According to HSE06 hybrid DFT, Be diffusing interstitially in fluorite-type CaF2 (2+ charge state) has a 3D migration barrier of 0.95 eV.
According to r2SCAN meta-GGA, a (0001)-oriented surface of rhombohedral PuS in R-3m (outermost layer Pu, subsurface S and, on the other side, outermost layer S, subsurface Pu) has a surface energy averaged over both terminations of 1.63 J/m^2 and a mean tensile surface stress averaged over in-plane directions of -0.4 N/m.
According to r2SCAN meta-GGA, a (114)-oriented surface of orthorhombic Au4Sr3Si4 in Immm (outermost layer Si, subsurface Si and SrAu) has a γ_surf of 0.78 J/m^2.
According to r2SCAN+rVV10 with HSE06 band edges, Sn-site Sb (Sb_Sn) in rhombohedral SnS2 in R-3m (on the 3a site, fractional coordinates 0, 0, 0) has a zero-phonon line for hole capture in charge state 0 of 1.44 eV, an E_rel (h⁺ capture at q = 0) of 0.36 eV, a mean phonon energy ħω for hole capture at q = 0 of 32 meV, a Huang–Rhys factor S (lower bound, hole capture, q = 0) of 11.0, a classical barrier for nonradiative hole capture in charge state 0 of 0.83 eV and a PL peak position for radiative hole capture by the 0 charge state of 1.08 eV.